Computed values

formula & space group & functional & reflectance trough wavelength [nm] & reflectance at the dip [%] \\
\hline
MgCuAl4 & Cmcm, orthorhombic & r2SCAN & 600 & 70 \\
Ti4ZnC2Bi & P-6m2 & r2SCAN & 410 & 41 \\
GaAl2Ge & R3m, rhombohedral & r2SCAN & 500 & 62 \\
Sc4SbS2 & Cmcm, orthorhombic & r2SCAN & 420 & 28 \\
Ca3Au2As & P-3m1 & r2SCAN & 740 & 36 \\
Y3Ni4Sn4 & Immm & r2SCAN & 500 & 35 \\
Li2AgSn2 & I41/amd & r2SCAN & 550 & 33 \\
Zr6Sb2As & Amm2, orthorhombic & r2SCAN & 420 & 38 \\
Y2Ir2In3 & C2/m, monoclinic & r2SCAN & 540 & 44 \\
NiB4 & Cm & r2SCAN & 610 & 34 \\
Y2MgInN & P4/mmm & r2SCAN & 600 & 41 \\
Sc3Ru3Ga2B & P-62m, hexagonal & r2SCAN & 480 & 45 \\
Y3Mg3PdPtCu & P-6, hexagonal & r2SCAN & 400 & 45 \\
Sm3Rh4Sn13 & Pm-3n, cubic & r2SCAN & 600 & 58 \\
Ca3Ga3Si & C2/m, monoclinic & r2SCAN & 540 & 47 \\
Y3In2Al2 & C2/m, monoclinic & r2SCAN & 420 & 43 \\
Y2AuAl6Ge4 & R-3m, rhombohedral & r2SCAN & 410 & 46 \\
Ca3Cu2Ge4 & C2/m, monoclinic & r2SCAN & 570 & 39 \\
SrCoGa6 & P4/mmm & r2SCAN & 670 & 52 \\
ZrCu3 & Fm-3m, cubic & r2SCAN & 560 & 34 \\
Pr2Co2I & P6_3/mmc, hexagonal & r2SCAN+rVV10 & 690 & 42 \\
ErTiGe & P4/nmm, tetragonal & r2SCAN & 700 & 41 \\
Ba2MgSn6 & P-3m1, trigonal & r2SCAN & 460 & 58 \\
Y5NiRh4 & P4/mmm, tetragonal & r2SCAN & 500 & 34 \\